{"formula": "P2Se6Ti", "sg": "Fdd2", "xc": "r2SCAN+rVV10", "electron effective mass along the c axis [m_0]": 1.5, "me*[010] [m_0]": 4.9, "electron effective mass along a [m_0]": 7.3}
{"formula": "C16H20Br4CdN6O8", "sg": "P-1", "xc": "r2SCAN+rVV10", "hole DOS mass mdh [m_0]": 6.7, "effective DOS Nv (T = 300 K) [per cm³]": 4.4e+20, "splitting of the top two valence bands [eV]": 0.01}
{"formula": "AgCa2Sn3", "sg": "Cm", "xc": "r2SCAN", "average volume per atom [Å³/atom]": 26.5}
{"formula": "Bi6O12W", "sg": "R-3", "xc": "r2SCAN", "CBM effective mass [m_0]": 1.20}